Computed values

Crystal, Symmetry, Functional, Remark, Energy relative to the composition-weighted average of KBr and CsBr in their Fm-3m forms [meV/atom]
Cs3KBr4, Pm-3m, PBE+D3, doubtful: it includes the strain energy of another functional's geometry, 21.98